Calculated properties

compound	space group	functional	polycrystalline shear wave velocity [km/s]	Debye temperature from elastic wave velocities [K]
NiGe2	Pnnm, #58	HSE06	2.888	386.9